Simulation summary

Calculations on a chromium atom occupying an aluminum lattice site (Cr_Al) in cubic ordered In0.25Al0.75P (P-43m) (atomically ordered alloy) with r2SCAN meta-GGA yield a Bader charge of the Cr atom (defect charge +1) of 1.14 e, a Bader charge of the Cr atom (defect charge 0) of 1.12 e, a Bader charge of the Cr atom (defect charge -1) of 1.02 e and a Bader charge of the Cr atom (defect charge -2) of 0.83 e.